DFT results

- hafnium oxide HfO$_2$ (Pca2$_1$, No. 29), silicon atom occupying a hafnium lattice site, charge state -2, C1 symmetry: RPBE at r2SCAN's lattice shortest Si–O bond length at the defect 1.776 Å